Calculated properties

Crystal & Symmetry & System & Theory & Remark & Result \\
\hline
amorphous oxide of Ga and Zn in the atomic ratio 5:1 & - & O atom (of a hydroxyl; neighbours Ga at 1.89 Å (which has 4 O), Ga at 1.89 Å (4 O); H at 0.973 Å; 0.97 Å from the defect) at interstitial H (charge +1; as a hydroxyl; nearest metals Ga at 2.4 Å, Ga at 2.4 Å, Ga at 2.8 Å, Ga at 3.0 Å and Ga at 3.1 Å) & r2SCAN meta-GGA & such values missed their lab check; a learned potential made the glass & oxygen-17 quadrupolar coupling C_Q 7.96 MHz; asymmetry ηQ of the quadrupole coupling tensor 0.59 \\
ordered Mg₀.₂₅Zn₀.₇₅Se & P-43m, #215 & Ti dopant on a Zn site (Ti(Zn)), an ordered alloy & r2SCAN meta-GGA & - & titanium Bader net charge at a total defect charge of +2 1.74 e; titanium Bader net charge at a total defect charge of +1 1.61 e; titanium Bader net charge at a total defect charge of 0 1.35 e \\
α-cristobalite SiO₂(101) slab bearing 4.9 single silanols (≡Si-OH) per square nanometer of surface & - & band of the Ti-O stretch of O bonded to Hf and Ti (one mode per cell) at the reacting site after the step Hf-O-H* + Ti(OMe)4 → Hf-O-Ti(OMe)3* + MeOH (earlier: HfCl4 binds at O-H and loses Cl as HCl, then H2O replaces the grafted group's Cl with OH, releasing HCl (three times)), 1.6 nm² cell & rev-vdW-DF2 & such values missed their lab check in r2SCAN+rVV10; the product may have lower forms; less sure, as it couples to atoms that were held & harmonic frequency 756 1/cm \\
an O vacancy holding one H in amorphous In-Si oxide (In:Si = 5:1) & - & Fermi level at the conduction band minimum, against ½O2 and ½H2 & r2SCAN meta-GGA & a learned potential made the glass; not checked against measurements; some of its traps are shallow in r2SCAN, and may ionise in a larger cell; at some sites another trap is over 1 eV lower & formation energy spread (1σ) over sites at charge -1 0.68 eV \\
the reaction TiCl4* + SiI3* → TiCl3* + SiClI3* on Si-terminated C49-TiSi2(021) (axes a < c < b) & - & - & harmonic transition-state theory on r²SCAN+rVV10//rev-vdW-DF2 & the same calculation in rev-vdW-DF2 missed its lab check on barriers; the surface itself rearranges; an adsorbate has partly split; close to its periodic image, so may depend on the cell's size; DFT didn't follow the whole path & base-10 logarithm of the per-site forward rate constant in s⁻¹ at 200 °C and unit coverages 8.6; base-10 logarithm of the per-site forward rate constant in s⁻¹ at 300 °C and unit coverages 9.2; base-10 logarithm of the per-site forward rate constant in s⁻¹ at 400 °C and unit coverages 9.7 \\
fluorinated α-Al₂O₃(0001) with 10.2 F/nm² & - & ligand transfer F* + GeCl4 → Cl* + GeFCl3, which hands Cl to a top Al atom (originally bonded to 2 O and 2 F), 1.37 nm² cell & RPBE//r²SCAN+rVV10 & not checked against measurements; the starting site has a lower form & relative energy of the most stable bound configuration found, referenced to the separated reactants 0.48 eV; ΔE (most strongly bound state found → separated products) -0.13 eV \\
(110) surface of α-PdCl₂ & - & reaction PdBr2* → Pd vacancy + PdBr2(g) at a top Pd atom (originally bonded to 4 Cl), 1.55 nm² cell & RPBE//r²SCAN+rVV10 & not checked against measurements; another spin state is close in energy & desorption energy of the volatile etch product 2.25 eV \\
clean Mo(110) surface & - & Si atom (bonded to 4 Mo of the surface) of reacted SiI4 (split into Si (on Mo) and 4 × I (on Mo)), coverage 0.89 per nm² & RPBE ΔSCF on r²SCAN+rVV10 geometries & its lab check passed, but had no case like this; other products may be lower & Si 2p3/2 core-level binding energy relative to EF (calibrated against one experimental peak) 98.28 eV \\
F_S point defect in a free-standing Cairo-pentagonal PdS₂ monolayer & - & - & HSE06 hybrid DFT & such sites, shapes and spins missed their lab check & net spin magnetic moment (q = +1) 0.0 Bohr magnetons; dNN(F–S), q = +1 1.76 Å; net Bader charge of F in the +1 charge state -0.65 e; net spin magnetic moment (q = 0) 1 Bohr magnetons; dNN(F–Pd), q = 0 2.09 Å; net Bader charge of F in the 0 charge state -0.68 e \\
amorphous phase of In-Ga-Zn-O with 2:1:2 cation stoichiometry & - & O atom (bonded to 1 In and 2 Ga; 2.66 Å from the defect) at interstitial H (charge -1; as H on metal; nearest metals Ga at 1.6 Å, Ga at 1.9 Å, Zn at 3.1 Å, In at 3.1 Å and Ga at 3.4 Å) & r2SCAN meta-GGA & not checked against measurements; a learned potential made the glass; usually not the lowest form at this charge; includes a lasting rearrangement of the glass; without the cell's charged background, about 0.2 eV higher per unit of positive charge; with the core hole its sign may differ & initial-state O 1s core-level shift (CLS) from the mean O binding energy in the defect-free film 0.12 eV; defect-induced initial-state shift in the O 1s binding energy of the same atom -0.12 eV \\
polar orthorhombic (Pca21) ZrO2 with Al on 3.12% of the cation sites and H on 1.56% of the anion sites & - & stress-free, one quasi-random Zr31AlO63H cell & r²SCAN+rVV10 & - & average effective coordination number of H 2.9; mean interatomic distance from H to its bonded neighbors 2.063 Å \\
zinc-blende GaAs & F-43m & Zn on Ga's site next to interstitial Li, charge 0, atom: As with 3 Ga at 2.45 to 2.47 Å, 1 Li at 2.46 Å and 1 Zn at 2.50 Å, 2.5 Å from the defect & r2SCAN meta-GGA & - & ground-state partial charge on arsenic from Bader analysis -0.82 e; As Bader charge variation ΔQ with respect to the perfect lattice -0.15 e \\
Si & - & interstitial Re atom (Reᵢ), charge 0, spin 1/2, about D2 symmetry, nucleus: Si with 4 Si at 2.35 to 2.36 Å, 4.5 Å from the atom with the most spin, mean of 4 alike, the higher in axial coupling's size of 2 such & HSE06 hybrid DFT & - & local spin population from Voronoi analysis 0.007 electrons; s contribution to the site's PAW-sphere spin magnetisation 0.003 electrons; net p-electron spin within the atom's projector augmented-wave sphere 0.002 electrons \\
gaseous Sn(SH)4 & - & name: tetrakis(sulfanyl)tin & binary-encounter-Bethe (BEB) theory on G0W0 levels//ωB97X-D3(BJ) & not checked against measurements & total electron impact ionisation cross-section at 10 eV 0.0227 Å²; total electron impact ionisation cross-section at 12 eV 1.45 Å²; total electron impact ionisation cross-section at 15 eV 4.74 Å²; total electron impact ionisation cross-section at 20 eV 10.1 Å²; total electron impact ionisation cross-section at 30 eV 16.6 Å²; total electron impact ionisation cross-section at 50 eV 20.6 Å² \\
O/Ru(10-10) at a coverage of 13.1 atoms/nm² & - & recoil ejection of RuO from the surface, kick along the outward normal to the group RuO as a whole with ligands that it shared with its neighbours, which has 8 Ru-Ru, 2 Ru-O and 2 O-Ru bonds to the surface and whose Ru lies 1.59 Å below the highest atom, 0.92 nm² cell at 0 K & r²SCAN molecular dynamics & not checked against measurements & outward E_kin of RuO after escape (estimate for 10.74 eV recoil) 0.09 eV; outward E_kin of RuO after escape (estimate for 11.86 eV recoil) 1.07 eV; outward E_kin of RuO after escape (estimate for 13.13 eV recoil) 2.02 eV \\
amorphous InGaZnO4 with 6.9 OH per nm² & - & band of the Mo-O stretch of O bonded to Ga and Mo (mixed with the Ga-O stretch of O bonded to Ga and Mo; bend of OH bonded to two Zn; one mode per cell) at the reacting site before the step O-MoO2Cl* + H2O → O-MoO2(OH)* + HCl (earlier: MoO2Cl2 binds at O-H and loses Cl as HCl), 1.2 nm² cell & DFT (PBEsol) & not checked against measurements; one small patch, and a learned potential made the glass; rough, from few k-points & IR band intensity per simulation cell (sum over both field directions parallel to the surface) 770 km/mol \\
a free-standing (100) film of 6 cation layers cut from non-polar orthorhombic (Pbcn) HfO2 & - & indexed on a 4.9 × 5.7 × 5.2 Å cell, with 1 × (O replaced by NH) on each face per 30 Å² cell & r²SCAN on r²SCAN+rVV10 geometries & not checked against measurements; it may have no barrier to the lower form; only metastable & surface energy per unit area (mean of both faces, relative to the crystal and free NH3 and H2O at 0 K) 2.85 J/m²; energy with respect to the bulk monoclinic (P21/c) phase and isolated NH₃ and H₂O molecules at 0 K 973.5 meV per cation; substitution energy relative to the clean slab, per O replaced by NH, with NH₃ as reactant and H₂O as by-product (negative if exothermic) 1.362 eV \\
clean InP(110) slab & - & band of the C-H stretch of CH3 bonded to N (the lower in wavenumber of 2 such; one mode per cell) at the reacting site after the step SiMe3(NMe2) → SiMe3* + NMe2*, 1.5 nm² cell & r²SCAN+rVV10 & not checked against measurements; the product may have lower forms & infrared intensity I⊥ (per cell, field perpendicular to the surface plane) 17 km/mol \\
amorphous oxide of Ga and Zn in the atomic ratio 1:5 & - & O atom (neighbours Zn at 1.92 Å (which has 4 O), Zn at 1.97 Å (4 O), Zn at 1.98 Å (5 O), Zn at 2.25 Å (5 O)), defect-free, quenched sample 7, rearranged to a lower form, 1 eV broadening, energy scale calibrated to ZnO's measured peak & r²SCAN with a full core hole & such values missed their lab check; a learned potential made the glass & O K-edge XANES onset energy at σ = 0.25 Mb 531.80 eV; intensity-weighted mean energy of the O K-edge absorption (528–548 eV) 538.79 eV; energy of the 1st of 2 peaks in the oxygen K-edge X-ray absorption spectrum 534.3 eV; absorption peak position E_peak at the O K edge (peak 2 of 2) 542.3 eV \\
one H substituting for O in amorphous Al-Sn-Zn oxide (Al:Sn:Zn = 1:2:4) & - & charge 0, with H bonded to Zn at 1.67 Å, Zn at 1.70 Å, and 2.68 Å from the nearest O & r2SCAN meta-GGA & a learned potential made the glass & Bader charge of the hydrogen atom -0.43 e \\
clean InAs(110) & - & etch step *In + *AsH2 + HBr(g) → *In-Br + AsH3(g) (HBr turning AsH2 into AsH3; once the site has reacted with 2 HBr), 1.57 nm² cell & r²SCAN+rVV10 & not checked against measurements & adsorption energy ΔE_ads of the unreacted species (more negative = more strongly bound) -0.58 eV; E_rxn (non-interacting products minus non-interacting reactants) -0.63 eV; ΔEr for the most favorable site identified (isolated reactants → isolated products) -0.94 eV; energy change on forming the adsorbed products from the separated reactants -0.52 eV \\
beta-Ga2O3 & C2/m & In on Ga's site next to S on O's site, charge +1, spin 1/2, on the O site with 3 Ga at a mean 1.91 Å and the Ga site with 6 O at a mean 2.00 Å, about C1 symmetry, nucleus: O with 3 Ga at 1.88 to 2.06 Å and 1 In at 2.18 Å, 3.05 Å from the atom with the most spin & PBEsol on HSE06 geometries & this charge is never the stable one & ¹⁷O A_iso -10.5 MHz; ¹⁷O anisotropic HFCC A_aniso (A∥ = A_iso + 2A_aniso) -5.16 MHz; oxygen-17 quadrupole coupling constant (QCC) -2.12 MHz; local spin population from Voronoi analysis 0.031 electrons \\
2H-MoS₂ & P6₃/mmc, #194 & complex of a N dopant on a S site and a Ti dopant on a Mo site (N(S)–Ti(Mo)), 2H polytype, at the measured lattice, charge -1 & r2SCAN meta-GGA & - & mean Bader charge on 2 Mo atoms at 2.4 Å from the defect centre 1.40 e; Bader charge of one S atom 2.4 Å from the defect center -0.69 e; mean Bader charge on 2 S atoms at 2.7 Å from the defect centre -0.72 e; mean Bader charge on 2 S atoms at 3.2 Å from the defect centre -0.72 e; mean Bader charge on 2 Mo atoms at 3.4 Å from the defect centre 1.26 e; mean Bader charge on 2 S atoms at 3.4 Å from the defect centre -0.66 e \\
amorphous oxide of In and Zn in the atomic ratio 1:2 & - & H atom (neighbours Zn at 1.63 Å (which has 3 O), Zn at 1.69 Å (3 O), Zn at 2.20 Å (3 O); nearest O at 2.74 and 2.77 Å) at an O vacancy holding one H (charge -1; as H on metal; the missing O was bonded to 4 Zn; nearest metals Zn at 1.8 Å, Zn at 1.8 Å, Zn at 2.0 Å, Zn at 2.1 Å and Zn at 2.9 Å) & LAK on r²SCAN geometries & such values missed their lab check, which had only other elements; a learned potential made the glass; it may ionize in a larger cell; metals trap two of the electrons, and in HSE06 such forms are almost never as stable as charge +1 & ²H quadrupole coupling constant C_Q 0.058 MHz; asymmetry ηQ of the quadrupole coupling tensor 0.70 \\
magnesium-doped InAlP₂ (P-4m2) containing 3.4×10²⁰ cm⁻³ of substitutional Mg_In (3.12% of that sublattice) & - & ordered alloy, periodic array of neutral dopants, at the undoped r2SCAN lattice, no spin-orbit coupling & r2SCAN meta-GGA & not checked against measurements & dopant scattering strength for holes 0.17 eV from the band edge at scattering vector 0.48 Å⁻¹, as rms matrix element times cell volume 85 eV Å³ \\
Ge & - & complex of a substitutional Bi dopant and a substitutional C dopant (Bi(Ge)–C(Ge)), at the measured lattice, charge 0, spin 1/2, about C3v symmetry, nucleus: Ge with 3 Ge at 2.43 Å and 1 Bi at 2.72 Å, 4.47 Å from the atom with the most spin, mean of 3 alike & DD-PBE0 on HSE06 geometries & the isotropic part lacks core polarization & isotropic ⁷³Ge hyperfine constant -15.5 MHz; ⁷³Ge axial hyperfine parameter b (defined by A∥ = a + 2b) -3.27 MHz \\
cuprite (Cu₂O) & - & N dopant on an O site (N(O)), net spin 2 μB at charge +1 and 1 μB at charge 0 & HISS & this method missed its lab check & (1+/0) level relative to the valence band maximum 0.06 eV; (1+/0) level's depth below the conduction band minimum 2.80 eV \\
a-Al₂O₃ on a-SiO₂ & - & Si atom (bonded to 4 O at 1.60 to 1.64 Å; 3.1 Å from the defect's centre; 4.9 Å into the amorphous SiO2 from the interface) at an O vacancy (charge +2; 3.1 Å into the amorphous SiO2 from the interface) in a stack & HSE06 hybrid DFT & one small model of the interface; atoms move off their sites & ground-state intrinsic atomic orbital (IAO) charge on the silicon atom 1.86 e \\
amorphous phase of In-Ga-Zn-O with 1:3:6 cation stoichiometry & - & O atom (bonded to 1 Ga and 3 Zn; 2.71 Å from the defect) at an O vacancy holding one H (charge -1; as H on metal; the missing O was bonded to 1 Ga and 3 Zn; nearest metals Ga at 1.8 Å, Zn at 2.0 Å, Zn at 2.0 Å, Zn at 2.6 Å and In at 3.3 Å) & r2SCAN meta-GGA & such values missed their lab check; a learned potential made the glass; it may ionize in a larger cell; metals trap two of the electrons, and in HSE06 such forms are almost never as stable as charge +1 & oxygen-17 quadrupolar coupling C_Q -2.03 MHz; asymmetry ηQ of the quadrupole coupling tensor 0.81 \\
dimer-reconstructed Si₀.₅Ge₀.₅(100) bearing OH on Si and H on Ge in all dimers, in an alternating left-right pattern along the row & - & Al atom (in C4H10Al; bonded to 2 C, and to O of the surface) of reacted AlEt3 (split into C4H11AlO (with OH from the slab, with no bond to the surface) and C2H5 (on Si)), coverage 0.82 per nm² & r²SCAN on r²SCAN+rVV10 geometries & one random arrangement of the alloy; other products may be lower & initial-state Bader charge of Al (no core hole) 2.28 e; final-state partial charge on Al from Bader analysis, including the charge of the core hole 2.33 e; Bader electrons gained by the adsorbate upon core-hole creation (overestimates the charge transfer) 0.27 \\
rock salt GaN with Sr on 4.17% of the cation sites and Si on 4.17% of the cation sites & - & stress-free, one quasi-random Ga44Sr2Si2N48 cell & r²SCAN+rVV10 & not checked against measurements & unit-cell dimension a 4.255 Å \\
pristine (0001) facet of β-phase Si₃N₄ & - & surface Si atom (bonded to 3 N, and to Cl of the adsorbate; 0.3 Å below the adsorbate-free surface's top heavy atom; Si-N 1.60 to 1.77 Å, Si-adsorbate Cl 2.19 Å) beside intact adsorbed Si2Cl6, coverage 0.67 per nm² & HSE06 ΔSCF on r²SCAN+rVV10 geometries & its lab check passed, but had no case like this; the surface is metastable, as it has a lower form; partly dissociated, with a bond stretched by over 18%; at best metastable, as a reacted form is lower & Si 2p3/2 core-level binding energy (CLBE, from the surface's pre-adsorption vacuum level, aligned to one measured peak) 106.97 eV; XPS chemical shift of Si 2p3/2 from the substrate component 0.15 eV \\